At the HSE06-D3(BJ)//r²SCAN+rVV10 level, the reaction N-H* + Hf(OtBu)4 → N-Hf(OtBu)3* + tBuOH (Hf(OtBu)4 = tetrakis(tert-butoxo)hafnium) at a full inhibitor layer of butanal (bound by butanal → C4H8O*; 0.9 per nm²) on amorphous Si3N4 with 4.3×10¹⁴ cm⁻² NH2 and 4.3×10¹⁴ cm⁻² NH (1.16 nm² cell) (remark: not checked against measurements; its edge-sharing tetrahedra may be unusually reactive; one patch of a glass that a learned potential made; the slab has a lower form) shows a reaction energy before product desorption, relative to the separated reactants of -1.41 eV.
According to one-shot HSE06 on r²SCAN+rVV10 orbitals and geometries, a free-standing (111) slab of polar orthorhombic (Pca21) HfO2 with 4 cation layers (polar axis c, with 4 H2O taken up on each face and 1 × (H⁺ taken off on the positive face and H⁺ added on the negative face) per 45 Å² cell) (remark: not checked against measurements; some molecules are loosely bound and turn easily; sensitive to the arrangement of H) has an ionization energy shift with respect to the bare film (referenced to the bulk band edge, average of both faces) of -1.64 eV.
According to r²SCAN+rVV10, wurtzite Al0.75Sc0.25N:Si with 6.25% cation-site substitution and 2.08% of cation sites vacant for charge compensation ((0001) film at 0% biaxial strain, one quasi-random Al32Sc12Si3N48 cell) (remark: not checked against measurements) has a vL along c at constant D of 9.26 km/s.
According to DFT-HSE06, an N atom (bonded to 4 Ga at 1.94 to 1.96 Å; 6.2 Å into the GaN from the interface at the N face (000-1) of GaN) in a stack of Al2O3 on GaN(0001) (remark: one small model of the interface; the glass has partly ordered) has a ground-state intrinsic atomic orbital charge q_IAO of N of -0.85 e.